Simulation summary

Crystal & Symmetry & System & Method & Remark & Fermi-level DOS per atom [states/(eV atom)] \\
\hline
CuAl2 & I4/mcm & randomly placed interstitial F atoms, 6.2 per 100 lattice sites & LDA on PBEsol geometries & - & 0.32 \\
platinum dialuminide & Fm-3m, #225 & isolated [100] nanowire with a diameter of 1.15 nm, made, 36 atoms per repeat, as Al24Pt12 & r²SCAN & partly reconstructed from the ideal cut & 0.261 \\
trinickel aluminide & Pm-3m, #221 & oxygen atoms inserted at random interstitial positions, 2.9 per 100 lattice sites, begun with parallel moments & LDA on PBEsol geometries & any ferromagnetism of this host is weak, and may not be real & 1.1 \\
Al3Zr & I4/mmm & free-standing 1.15 nm diameter [100] nanowire, D023 structure, 24 atoms per repeat, as Al18Zr6 & RPBE on rescaled r2SCAN geometries & functionals differ widely on its moments & 0.703 \\
aluminum & Fm-3m, #225 & bromine atoms randomly occupying aluminum lattice sites, 2.9 per 100 lattice sites & r2SCAN on PBEsol geometries & many defects may have changed form on relaxing & 0.38 \\
titanium disilicide & Cmcm, #63 & isolated [100] nanowire with a diameter of 1.47 nm, made, 42 atoms per repeat, as Ti14Si28 & RPBE on rescaled r2SCAN geometries & functionals differ widely on its moments; its moments gain little, and may vanish with more k-points & 0.594 \\
scandium trialuminide & Pm-3m, #221 & chlorine atoms randomly occupying aluminum lattice sites, 5.8 per 100 lattice sites, or 8% of the Al sites & LDA on PBEsol geometries & many defects may have changed form on relaxing & 0.40 \\